DFT results

## a shorted capacitor of polar (Pca21) Hf0.5Zr0.5O2 (001) between TiC(110) electrodes, 8 cation planes thick, ordered alloy, rock-salt TiC strained to fit the film, single domain, polarization counted from cubic fluorite
TASK on r²SCAN+rVV10 geometries results
remark: not checked against measurements; an electrode reconstructed; an interface reacted
E<sub>z</sub> in the film (+z along the out-of-plane polarization): -3.9 MV/cm

## amorphous In-Ga-Zn-O (In:Ga:Zn = 2:1:2), O atom (neighbours Ga at 1.84 Å (which has 4 O), Zn at 1.87 Å (3 O), Zn at 1.91 Å (4 O); 3.33 Å from the defect) at an O vacancy (charge 0; the missing O was bonded to 2 In and 1 Zn; nearest metals In at 1.9 Å, Zn at 2.3 Å, Zn at 2.6 Å, In at 2.7 Å and Zn at 3.2 Å), 1 eV broadening, energy scale calibrated to ZnO's measured peak
r²SCAN with half a core hole results
remark: not checked against measurements; a learned potential made the glass; it may ionize in a larger cell
cross section at the 1st of 6 maxima in the O K-edge NEXAFS spectrum: 0.78 Mb
cross section at the 2nd of 6 maxima in the O K-edge NEXAFS: 0.89 Mb
peak absorption cross section σ<sub>peak</sub> at the oxygen K edge (3rd peak out of 6): 1.04 Mb
σ<sub>abs</sub> at the 4th of 6 O K-edge maxima: 0.80 Mb
σ<sub>abs</sub> at the 5th of 6 O K-edge maxima: 0.57 Mb
σ<sub>abs</sub> at the 6th of 6 O K-edge maxima: 0.45 Mb

## amorphous In-Ga oxide (In:Ga = 1:5), O atom (bonded to 3 Ga; 3.64 Å from the defect) at interstitial H (charge -1; as a hydroxyl; nearest metals Ga at 2.2 Å, Ga at 2.3 Å, In at 2.7 Å, Ga at 3.3 Å and Ga at 3.6 Å)
r2SCAN results
remark: not checked against measurements; a learned potential made the glass; the structure isn't a minimum in HSE06; it may ionize in a larger cell; metals trap two of the electrons, and in HSE06 such forms are almost never as stable as charge +1; without the cell's charged background, about 0.2 eV higher per unit of positive charge; with the core hole its sign may differ
initial-state ΔBE(O 1s) vs. the O mean in the defect-free film: 0.77 eV
change in the atom's initial-state O 1s binding energy on introducing the defect: 0.00 eV

## short-circuited Pd(001)/wurtzite AlN(0001)/Pd(001) capacitor, 8 cation planes thick, fcc Pd strained to fit the film, abrupt single-domain model
r²SCAN+rVV10 results
remark: this method missed its lab check; includes any change in the interface's bonding
ferroelectric modulation of the electron barrier height (polarisation away from minus towards the electrode): 0.47 eV
effective screening length of the electrodes: 0.016 angstrom

## zinc-blende ZnSe (F-43m), P<sub>Se</sub> center, net spin 1 μB at charge 0 and 0 μB at charge -1
r2SCAN results
remark: depends on the cell's size; from an extrapolated curve; such barriers missed their lab check, and real ones can be far lower
classical barrier for hole capture at charge state -1 (configuration-coordinate diagram): 0.03 eV

## C-type Y<sub>2</sub>O<sub>3</sub>, Zr<sub>Y</sub>-Si<sub>Y</sub>, charge 0, on the Y site with 6 O at 2.25 to 2.33 Å, atom: Zr with 6 O at 2.04 to 2.25 Å, part of the defect
PBEsol ΔSCF on r²SCAN geometries results
remark: such values missed their lab check, which had only other elements; less sure, as charge may have moved towards the hole
Zr 3d core-level binding energy shift relative to substitutional Zr on the Y site in charge state +1: -0.57 eV

## Ru(acac)2(CO)2 adsorbed on Ru(0001) precovered with 13.2 Al per nm², 1.59 nm² cell, acac: acetylacetonate
rev-vdW-DF2 results
remark: this method missed its lab check on clean surfaces; the surface itself rearranges; the search may have missed a lower arrangement of the layer
adsorption energy ΔE<sub>ads</sub> (exothermic negative): -3.44 eV

## low-density amorphous InGaZnO<sub>4</sub> (4.75 g/cm³), O atom (bonded to 2 In and 2 Zn; 2.86 Å from the defect) at an O vacancy holding two H (charge 0; as two H on metals; the missing O was bonded to 1 In and 3 Zn; nearest metals Zn at 1.8 Å, In at 1.9 Å, Zn at 2.0 Å, Zn at 3.2 Å and Zn at 3.2 Å)
r2SCAN results
remark: such values missed their lab check; a learned potential made the glass; includes a lasting rearrangement of the glass
¹⁷O quadrupole coupling constant (C_Q): 2.06 MHz
asymmetry parameter η of the electric field gradient tensor: 0.81